First-principles data

AlCu2Se4Tl in #82 was studied in AK13, where its calculated largest gap near EF equals 1.638 eV and its calculated highest occupied to lowest unoccupied eigenvalue gap equals 0.333 eV.
Within DFT-PBEsol, BeMg2S2Se in #107 is found to have an average electron effective mass of 0.37 m0.
Within hybrid DFT (HSE06), the (100) surface of MgO2Zn in #51 (10.6 Å thick layer) is found to have a CBM depth below vacuum of 2.11 eV.
Within DFT-PBEsol, the (001) surface of Co8Mo in #139 (7.0 Å thick layer) (remark: doubtful) is found to have an E_surf of 3.07 J/m2.